DFT results

Calculations on cubic BN (at 6 GPa) with PBE yield a mean electron mass of 0.39 electron masses.
With PBE, we obtain for Ge2HfTiO6 (Fm-3m) a mean electron mass of 0.28 electron masses.
Calculations on CsSb2Se4 (P-1) (+3% biaxial strain in the (001) plane, other dimensions held) with PBE+D3(BJ) (remark: doubtful) yield a mean electron mass of 0.53 electron masses.
Calculations on Ba2TiSnO6 (P4mm) with PBE yield a mean electron mass of 0.51 electron masses.